{"formula": "alpha-cristobalite SiO2 (101) surface carrying 4.9 × 10¹⁴ single silanols/cm²", "case": "band of the wag of CH2 bonded to C and Si (mixed with the rock of CH3 bonded to C; one mode per cell) at the reacting site after the step O-H* + Si(nPr)Cl3 → O-Si(nPr)Cl2* + HCl, simulation cell of 1.6 nm²", "xc": "DFT-PBEsol", "remark": "not checked against measurements; the product may have lower forms; rough, from few k-points", "in-plane infrared intensity I_x + I_y per cell [km/mol]": 6.8}